Calculated properties

hexagonal ordered Ta0.5Nb0.5C(11-20) (P-6m2, hexagonal) (5.5 Å film) was studied in PBE (remark: doubtful: it includes the strain energy of another functional's geometry), where its surface energy σ equals 2.19 J m-2.
orthorhombic WMoP2I2 (Pmc21, orthorhombic) was studied in optB88-vdW, where its electronic density of states near the Fermi level (within about 0.4 eV) equals 0.588 states/eV per atom.
Ag substituting for Hg (next to 3 Se and 1 Te) in MgHg2SeTe2 (P3m1) (12.5% Ag) was studied in PBE+D3(BJ), where its calculated occupied-unoccupied gap equals 0.000 eV.
Within PBEsol, a neutral Co vacancy in B20 cobalt monogermanide (P213, cubic) (32-atom cell, Ge-rich) is found to have an E_f of 0.17 eV.